Simulation summary

Crystal, Space group, Functional, Result
Cs2Cr(NO3)5, P3_221, r2SCAN+U, c-axis hole effective mass 8.9 m0
SrSnSe2, P21/m, r2SCAN+rVV10, "mh* (∥ b) 0.15 m0; m*h,a 0.16 m0; c-axis hole effective mass 3.7 m0"
MnP2S6, R3, r2SCAN+rVV10, m* of holes parallel to the (001) plane 1.2 m0; c-axis hole effective mass 8.5 m0
KNi(N2HS2)(CN)2, P2_1/c, r2SCAN+rVV10, c-axis hole effective mass 1.7 m0; mh* normal to the bc plane 5.4 m0; mh* (∥ b) 7.7 m0
In3Ta3O6(BO3)2, P-62m, r2SCAN, m* of holes parallel to the (001) plane 2.9 m0; c-axis hole effective mass 0.49 m0
petedunnite (CaZnSi2O6), C2/c, r2SCAN, hole effective mass at 6 degrees from the crystallographic a direction 2.9 m0; mh* (∥ b) 2.9 m0; hole mass 6° off the ab-plane normal 6.9 m0
Ba3CdTi2O8, P-3m1, r2SCAN, m* of holes parallel to the (001) plane 4.5 m0; c-axis hole effective mass 4.8 m0
Na3Li3CoCl8, R-3m, r2SCAN+U, m* of holes parallel to the (001) plane 2.5 m0; c-axis hole effective mass 4.6 m0
TlPb2AlF8, P-1, r2SCAN, effective mass of holes at an angle of 12° to [01−1] 3.2 m0; effective mass of holes at an angle of 18° to [111] 4.5 m0; hole effective mass at 8 degrees from the crystallographic a direction 14 m0
K2RhS2, Immm, r2SCAN, "m*h,a 0.82 m0; c-axis hole effective mass 23 m0"
Na2TlVCl6, P1, r2SCAN+U+rVV10, effective mass of holes at an angle of 7° to [10−1] 1.7 m0; hole effective mass at 9° from the b axis 2.7 m0; effective mass of holes at an angle of 10° to [1−11] 16 m0
NpBr4F, I4/m, r2SCAN+rVV10, m* of holes parallel to the (001) plane 3.7 m0; c-axis hole effective mass 2.7 m0
CsK3Na2Sb2, P3m1, r2SCAN+rVV10, m* of holes parallel to the (001) plane 2.1 m0; c-axis hole effective mass 5.2 m0
C15H17N3O4, P-1, r2SCAN+rVV10, "m*h,a 3.7 m0; hole effective mass mh* at 6° from the b* axis 27 m0"
Fe2OBr3, C2/m, r2SCAN+U+rVV10, mh* (∥ b) 13 m0; hole effective mass at 9° from the c axis 50 m0
Zn4MnS5, Cm, r2SCAN, hole effective mass at 19° from the c axis 2.1 m0; mh at 19° to the (100) plane normal 2.4 m0; mh* (∥ b) 7.1 m0